compound, symmetry, system, functional, remark, result
"indium zinc oxide (amorphous, 5 In per 1 Zn)", -, "In atom (bonded to 6 O; 3.04 Å from the defect) at interstitial H (charge +1; as a hydroxyl; nearest metals Zn at 2.4 Å, In at 2.6 Å, In at 2.7 Å, In at 3.0 Å and In at 3.1 Å)", r²SCAN, "not checked against measurements; a learned potential made the glass; without the cell's charged background, about 0.2 eV higher per unit of positive charge; with the core hole its sign may differ", initial-state chemical shift of the In 1s binding energy from its mean in the defect-free film -0.52 eV; initial-state indium 1s core-electron binding energy minus that of the same atom without the defect 0.14 eV
"hydroxylated monoclinic ZrO2(-111), with 4.5 bridging OH per nm²", -, "O atom (in C9H17N2O3Zr; bonded to H and O; accepting an H bond from O, donating an H bond to O) of the adsorbed product of the step O-Zr(C5H5)(NMe2)2* + O3 → O-Zr(C5H5)(NMe2)(NMeCH2-OOOH)* (earlier: ZrCp(NMe2)3 binds at O-H and loses NMe2 as HNMe2), coverage 0.75 per nm²", r²SCAN+rVV10, the product may have lower forms, d_O-H 1.03 Å; d(O–O) 1.40 Å; d(H···A) of the H-bond accepted from O 2.02 Å; H···O distance of the donated hydrogen bond 1.55 Å; height above the topmost non-hydrogen atom of the adsorbate-free surface 0.9 Å
Al2O3/cation-terminated In0.5Ga0.5As(001), -, O atom (bonded to 3 Al at 1.79 to 1.89 Å; 2.8 Å from the defect's centre; 2.6 Å into the amorphous Al2O3 from the interface) at an O vacancy (charge 0; 0.8 Å into the amorphous Al2O3 from the interface) in a stack, PBEsol ΔSCF on HSE06 geometries, atoms' shifts narrowly missed their lab check; one small model of the interface; the alloy is an ordered stand-in; atoms move off their sites, oxygen 1s binding energy minus its average over the interior of the amorphous Al2O3 lacking the defect 0.18 eV; initial-state part of ΔE_B(O 1s) w.r.t. the mean E_B of interior sites in amorphous Al2O3 with the defect absent 0.64 eV; final-state contribution to the O 1s core-level shift relative to the mean line inside defect-free amorphous Al2O3 -0.46 eV
"CH3CCHCCH2* on Al/Cu-terminated η2-CuAl(001), Miller indices in the b < c < a setting", -, -, rev-vdW-DF2, -, "d_min(C–Al), adsorbate C to surface Al 1.99 Å; maximum C-C bond length within the adsorbate 1.50 Å"
InAl3P4, P-43m, "B replacing In, chemically ordered alloy", HSE, -, "nearest-neighbour distance d_NN of B (neighbour: P), charge 0 2.07 Å; Δr(B) from the lattice site, q = 0 0.02 Å"
"indium gallium oxide (amorphous, 1 In per 5 Ga)", -, "O atom (bonded to 3 Ga; to 1 In and 3 Ga without the defect; 3.65 Å from the defect) at an O vacancy (charge +2; the missing O was bonded to 3 Ga; nearest metals Ga at 1.4 Å, Ga at 2.2 Å, Ga at 2.4 Å, Ga at 3.4 Å and Ga at 3.5 Å)", r²SCAN, such values missed their lab check; a learned potential made the glass; the structure isn't a minimum in HSE06; includes a lasting rearrangement of the glass, C_Q (e²qQ/h) of ¹⁷O 5.06 MHz; asymmetry parameter of the nuclear quadrupole interaction 0.43
vanadium interstitial in amorphous Ta39Al14N47, -, "initially placed in the largest voids and relaxed, averaged over sites", r²SCAN, not checked against measurements; a learned potential made the glass, dissolution energy relative to bulk V 0.89 eV
tetragonal SrTiO3, I4/mcm, "Os replacing Ti, charge +3, spin 1/2, about C1 symmetry, nucleus: O with 1 Os at 1.89 Å, 1 Ti at 2.12 Å and 2 Sr at 2.76 to 2.82 Å, 1.89 Å from the atom with the most spin, mean of 2 alike", PBEsol on HSE06 geometries, some of the distortion may be the host's own, ¹⁷O hyperfine coupling (A_xx + A_yy + A_zz)/3 -1.25 MHz; ¹⁷O anisotropic hfi parameter (A∥ − a)/2 -13.7 MHz; ¹⁷O quadrupolar coupling constant C_Q -2.96 MHz; spin density integrated over the atom's Voronoi cell 0.096 electrons